Computed values

Calculations on a (100) slab of Al2BP3 (I-4m2) (5.4 Å film) with PBE+D3 (remark: doubtful: it includes the strain energy of another functional's geometry) yield a surface energy of 1.2 J/m².
With r2SCAN+D3(BJ), we obtain for the (100) surface of BaCdPF (P4/nmm) (8.7 Å film) a surface energy of 0.9 J/m².
With MACE-MPA-0 (machine-learned potential), we obtain for a (100) slab of CuPbSrO3 (Imm2) (7.0 Å film) a surface energy of 0.5 J/m².
With DFT-PBEsol, we obtain for the (10-10) surface of Mg10CdPb (P-62m) (14.3 Å film) a surface energy of 0.8 J/m².
Calculations on a (100) slab of ThCr2Si2-type Pd2LaAs2 (8.7 Å film) with MACE-MPA-0 (machine-learned potential) yield a surface energy of 0.9 J/m².
Calculations on a (110) slab of cubic boron monoarsenide (11.8 Å film) with PBE+D3(BJ) (remark: doubtful: it includes the strain energy of another functional's geometry) yield a surface energy of 1.9 J/m².
With DFT-PBE, we obtain for the (010) surface of Na4SbVAs4 (I222) (7.0 Å film) a surface energy of 0.4 J/m².
With PET-MAD-S 1.6 (machine-learned potential), we obtain for the (111) surface of NiSi2 (Fm-3m) (18.7 Å film) a surface energy of 1.2 J/m².